First-principles data

r2SCAN+rVV10 predicts that the Pt(111)/wz-AlN(0001)/Pt(111) heterostructure under short-circuit conditions (8 cation planes thick, fcc Pt strained to fit the film, abrupt single-domain model, with 1 N removed and 1 O added for each outermost cation at its top interface, polarized toward the top interface, at the interface that the polarization points toward) (remark: not checked against measurements; an electrode reconstructed) has an areal density of contacts from the film's Al to the electrode's Pt of 28.0 per nm², a shortest length of contacts from the film's Al to the electrode's Pt of 2.32 Å and a mean length of contacts from the film's Al to the electrode's Pt of 2.43 Å.